First-principles data

crystal & theory & remark & hopping diffusion barrier E$_{hop}$ along the lowest-barrier direction [eV] & E$_a$ (exchange mechanism, adatom with surface atom) [eV] \\
\hline
a single Co adatom on Mo(110) with Au in a quarter of its top layer & RPBE & not checked against measurements; functionals disagree on its spin; the added element's arrangement is assumed & 0.947 & 0.549 \\